At the DFT-HSE06 level, rhombohedral InTiSc2O6 in No. 146 (at 6 GPa) shows a magnetic moment of 0.10 μ_B/atom.

At the PBEsol+U level, orthorhombic Mn2CaO5 in No. 59 (+3% uniaxial strain along [001]) shows a magnetic moment of 0.00 μ_B/atom.

According to DFT-PBEsol, orthorhombic PtCoRhTa in No. 47 (-1% uniaxial strain along [001]) has a magnetic moment of 0.17 μ_B/atom.

According to BEEF-vdW, rhombohedral VMn3Ag3S8 in No. 166 (+1.5% biaxial strain in the (0001) plane, other dimensions held) has a magnetic moment of 0.86 μ_B/atom.

According to r2SCAN+SOC, hexagonal vanadium monoxide (VO) in No. 189 (on the lattice of TiO) (remark: doubtful: the run may have ended in a false, metastable or unconverged electronic or spin state) has a magnetic moment of 0.56 μ_B/atom.

According to mBEEF, tetragonal SnCo2Ti in No. 123 has a magnetic moment of 0.52 μ_B/atom. Measurements on SnCo2Ti (L2_1 Heusler, Fm-3m) find a saturation moment per atom of 0.5 μB.

At the MS0 level, rhombohedral Al2Co2Ti in No. 160 (-2% uniaxial strain along [0001]) shows a magnetic moment of 0.56 μ_B/atom.

At the DFT-HSE06 level, CoCu11 in C2/m shows a magnetic moment of 0.17 μ_B/atom.

At the LDA (VWN) level, tetragonal PtCo2W in No. 119 (spins ferromagnetic) shows a magnetic moment of 0.29 μ_B/atom.

At the DFT-PBEsol level, monoclinic Al6Cu3Ni2Co in No. 6 (+1.5% biaxial strain in the (001) plane) shows a magnetic moment of 0.01 μ_B/atom.

According to DFT-r2SCAN, ScPd2Ni in P4/mmm (spins alternating (110) planes) has a magnetic moment of 0.00 μ_B/atom.

According to MS-PBEl, cubic Ir7Cr in No. 225 (+3% biaxial strain in the (111) plane) has a magnetic moment of 0.24 μ_B/atom.

According to DFT-PBEsol, monoclinic GaRuFe in No. 8 (remark: not the ground state) has a magnetic moment of 0.71 μ_B/atom.

At the DFT-HSE06 level, trigonal Pt7Co2 in No. 162 (on the lattice of Rh2Pt7) shows a magnetic moment of 0.81 μ_B/atom.

According to DFT-r2SCAN, tetragonal molybdenum iron boride (Mo2FeB2) in No. 127 (+0.8% biaxial strain in the (110) plane) has a magnetic moment of 0.48 μ_B/atom.

According to TM, tetragonal AlNi5Fe in No. 123 (remark: not the ground state) has a magnetic moment of 0.01 μ_B/atom.

According to HLE16, trigonal Ni2ZnBr6 in No. 162 (on the lattice of CdNi2Br6) has a magnetic moment of 0.44 μ_B/atom.

According to DFT-r2SCAN, tetragonal GaNiCo2 in No. 123 has a magnetic moment of 0.81 μ_B/atom.

At the DFT-PBEsol level, Cs4CrGeBr12 in R-3m (+1.5% uniaxial strain along [0001]) shows a magnetic moment of 0.12 μ_B/atom.

According to DFT-PBEsol, TaCo8 in I4/mmm (spins ferromagnetic) has a magnetic moment of 1.09 μ_B/atom.

According to DFT-PBEsol, CsUCuSe3 in Cmcm has a magnetic moment of 0.33 μ_B/atom.

According to DFT-PBEsol, tetragonal NiFe2B in No. 82 (+0.5% uniaxial strain along [001]) has a magnetic moment of 0.96 μ_B/atom.

According to r2SCAN+D3(BJ), Ruddlesden–Popper bilayer strontium ruthenate in No. 139 (+1% biaxial strain in the (110) plane) has a magnetic moment of 0.34 μ_B/atom.

At the DFT-r2SCAN level, orthorhombic Pd6Fe2V in No. 69 (-3% uniaxial strain along [001]) (remark: doubtful) shows a magnetic moment of 0.62 μ_B/atom.

According to PBEsol+SOC, Ba2GdSbO6 in Fm-3m has a magnetic moment of 0.70 μ_B/atom.

According to DFT (LDA), cubic RhFe4Cr in No. 216 (remark: doubtful) has a magnetic moment of 0.83 μ_B/atom.

According to DFT-r2SCAN, orthorhombic HgCoCd2Te4 in No. 25 has a magnetic moment of 0.00 μ_B/atom.

According to DFT-r2SCAN, orthorhombic FeMgLiO3 in No. 44 (+0.75% uniaxial strain along [001]) has a magnetic moment of 0.00 μ_B/atom.

According to TM, UPb3 in P4/mmm has a magnetic moment of 0.00 μ_B/atom.

According to HISS, β-manganese dioxide in No. 136 (+1.5% biaxial strain in the (001) plane) has a magnetic moment of 0.00 μ_B/atom.

At the DFT-PBEsol level, tetragonal Au5Ti3 in No. 123 (remark: doubtful: the run may have ended in a false, metastable or unconverged electronic or spin state) shows a magnetic moment of 0.00 μ_B/atom.

According to optPBE-vdW, orthorhombic Al3GaMn in No. 74 has a magnetic moment of 0.10 μ_B/atom.